RPBE + harmonic transition-state theory on rescaled rev-vdW-DF2 geometries and vibrations run on inward migration of P at Si-terminated C49-TiSi2(021), axes a < c < b, 1.2 P atoms/nm², from its most stable site on the surface to that up to 2.37 Å deep (remark: not checked against measurements; the real surface would probably be partly covered by its own adatoms; the saddle leads to a state with a displaced host atom) finished: log₁₀ rate constant (s⁻¹) at 200 °C = -27.8, log₁₀ rate constant (s⁻¹) at 300 °C = -20.8, log₁₀ rate constant (s⁻¹) at 400 °C = -16.0